Computed values

* Pb3Se2Sn2Te3 [Imm2, orthorhombic], (010) surface plane, 6.3 Å thin film: DFT (PBEsol) mean distance to the closest neighbouring atom 2.878 Å, z_max − z_min of the slab's atomic positions 3.673 Å, min. internuclear distance 2.698 Å
* Ti-Mo compound TiMo [P21/m, monoclinic], (001) surface plane, 10.1 Å thin film: DFT (PBE) mean distance to the closest neighbouring atom 2.568 Å, z_max − z_min of the slab's atomic positions 8.516 Å, min. internuclear distance 2.464 Å
* TiCrC2 [R-3m], (11-20) surface, 4.4 Å film: DFT (PBEsol) (remark: doubtful) mean distance to the closest neighbouring atom 1.968 Å, z_max − z_min of the slab's atomic positions 3.041 Å, min. internuclear distance 1.908 Å
* Co-Ga compound CoGa, film, in (110) orientation,, ca. 12 Å thick, outermost gallium exchanged for hafnium: DFT (PBE) mean distance to the closest neighbouring atom 2.478 Å, thickness excluding van der Waals radii 10.80 Å, shortest interatomic distance between a substituted site and the remainder of the film 2.535 Å
* tantalum vanadium oxide TaVO4 [Cmmm, orthorhombic], (010) surface plane, 13.5 Å thin film: DFT (PBE) mean distance to the closest neighbouring atom 1.969 Å, z_max − z_min of the slab's atomic positions 12.80 Å, min. internuclear distance 1.915 Å
* cubic BaCl2 [Fm-3m], (110) surface, 12.9 Å film: DFT (PBE) mean distance to the closest neighbouring atom 3.131 Å, z_max − z_min of the slab's atomic positions 10.53 Å, min. internuclear distance 3.053 Å
* B2CNi2Y [I4/mmm, tetragonal], (100) surface plane, 5.3 Å thin film: DFT (PBEsol) mean distance to the closest neighbouring atom 1.819 Å, z_max − z_min of the slab's atomic positions 3.712 Å, min. internuclear distance 1.451 Å
* monoclinic CoGe, (100) surface plane, 5.7 Å thin film: DFT (PBEsol) mean distance to the closest neighbouring atom 2.342 Å, z_max − z_min of the slab's atomic positions 4.347 Å, min. internuclear distance 2.283 Å
* ordered W0.5Mo0.5GeSi [Cmmm, orthorhombic], (100) surface plane, 7.0 Å thin film: DFT (PBE) mean distance to the closest neighbouring atom 2.565 Å, z_max − z_min of the slab's atomic positions 5.022 Å, min. internuclear distance 2.501 Å
* ordered In0.5Al0.5P0.5As0.5 [R3m, rhombohedral], (11-20) surface plane, 8.2 Å thin film: DFT (PBE) mean distance to the closest neighbouring atom 2.451 Å, z_max − z_min of the slab's atomic positions 7.168 Å, min. internuclear distance 2.365 Å
* D0a AlCu3, (100) surface plane, 6.4 Å thin film: DFT (PBE) mean distance to the closest neighbouring atom 2.593 Å, z_max − z_min of the slab's atomic positions 4.389 Å, min. internuclear distance 2.575 Å
* orthorhombic GeN2Zn, (100) surface plane, 10.8 Å thin film: DFT (LDA) mean distance to the closest neighbouring atom 1.841 Å, z_max − z_min of the slab's atomic positions 9.218 Å, min. internuclear distance 1.757 Å
* B2NP [R3m, rhombohedral], (11-20) surface plane, 7.2 Å thin film: DFT (PBEsol) mean distance to the closest neighbouring atom 1.630 Å, z_max − z_min of the slab's atomic positions 6.609 Å, min. internuclear distance 1.475 Å
* ordered Sn0.2Ge0.8Se0.4Te0.6 [Cm, monoclinic], (010) surface plane, 4.1 Å thin film: DFT (PBEsol) mean distance to the closest neighbouring atom 2.676 Å, z_max − z_min of the slab's atomic positions 2.319 Å, min. internuclear distance 2.540 Å
* orthorhombic PtSi, (100) surface plane, 8.4 Å thin film: DFT (PBEsol) mean distance to the closest neighbouring atom 2.390 Å, z_max − z_min of the slab's atomic positions 7.331 Å, min. internuclear distance 2.352 Å
* ordered In0.5Ga0.5Se [P-3m1, trigonal], atomically thin sheet, 4-layer-thick film: PBE+D3(BJ) mean distance to the closest neighbouring atom 2.572 Å, thickness excluding van der Waals radii 29.65 Å, average interlayer distance d 8.214 Å